First-principles data

Formula & Case & Method & Distortion energy of the sheet [eV] \\
\hline
single Nb atom on S-deficient freestanding monolayer 1T-PtS$_2$, with a closest pair of S atoms removed from the top and bottom surfaces & at the highest point of the minimum-energy path through the sheet & r2SCAN+rVV10 & 3.72 \\